First-principles data

When the pristine monoclinic ZrO2(-111) slab after adding 10.5 HCl per nm² as adsorbate (1.33 nm² cell) is calculated with r²SCAN+rVV10 (remark: a rebuilt layer, which a real surface needn't reach; from a provisional projection), the average O-Zr back-bond ICOHP before surface modification (bonds that stay intact, surface O that receives 1 added H) is -3.96 eV and the ICOHP_avg,after of retained O–Zr back bonds for surface O coordinated by 1 added H is -2.94 eV.